Crystal	Space group	Theory	Result
tetragonal La2AgO4	I4/mmm	r²SCAN	mean atoms-in-molecules (AIM) basin volume for Ag 17.1 Å^3; mean atoms-in-molecules (AIM) basin volume for La 18.3 Å^3; mean atoms-in-molecules (AIM) basin volume for O 13.3 Å^3
BaZnF4	I4/mcm	r²SCAN	size of the Zn NMR quadrupolar coupling CQ 49.8 MHz; highest Zn NQR frequency 14.9 MHz; electric field gradient Vzz at F 6.61 ×10²¹ V/m²; EFG asymmetry (F) 0.27
NiH2I2	C2/m	r²SCAN+U+rVV10	V/N 24 Å3/atom
orthorhombic TlZnRuF6	Imma	r²SCAN	magnetization M 0.0 μB per atom
K2ScNpS4	P2/m	r²SCAN+rVV10	electron effective mass mn* (density of states) 0.48 m_0; CB effective density of states at 300 K 8.4e+18 cm⁻³; E(next same-spin CB) − E(lowest CB) 0.06 eV; energy separation to the opposite-spin conduction band minimum 0.23 eV; hole effective mass mh* 0.45 m_0; mdh* 0.58 m_0
monoclinic Na2MgMnF6	P21/c	r²SCAN+U	electron occupation of the 3d subshell per manganese atom 5.1; occupied Mn 3d band center relative to the valence band maximum -1.65 eV; electron occupation of the 2p subshell per fluorine atom 5.8; occupied F 2p band center relative to the valence band maximum -4.14 eV
monoclinic Zn2(SeO3)Cl2	P21/c	r²SCAN+rVV10 shifted to the HSE06 gap	direct absorption edge (α = 1 μm⁻¹) 5.84 eV; computed absorption threshold measured from the band-gap energy 0.17 eV; direct absorption edge (α = 10 μm⁻¹) 6.01 eV; α at 589 nm (direct transitions only) 0.00 per μm; maximum theoretical PV efficiency for a 0.5-micrometer-thick absorber (direct absorption only) 0.0 %
tetragonal Ba2AgAu7	P-4m2	r²SCAN	E_f -0.5 eV per atom
TaFeRuPt	Pmmm	r²SCAN	dNN(Fe–Pt) 2.67 Å; dNN(Ta–Ru) 2.67 Å
La8FeSn2	C2/m	r²SCAN	density of states at the Fermi energy including spin-orbit interaction 0.85 per eV per atom
monoclinic SiTeSe	C2/m	r²SCAN+rVV10	C_abs/V of a small sphere in water (400–700 nm) 18 μm²/μm³; C_abs/V of a small sphere in water (700–1350 nm) 4.1 μm²/μm³
hexagonal Mo2N	P63/mmc	r²SCAN	Drude plasma energy ħΩ_p 5.09 eV; RMS Fermi velocity 3.81 ×10⁵ m/s; λ × ρ0 7.89 ×10⁻¹⁶ Ω m²; minimum unscreened plasma frequency 4.95 eV; largest principal value of ωp 5.16 eV; ρ0λ along the best axis 7.84 ×10⁻¹⁶ Ω m²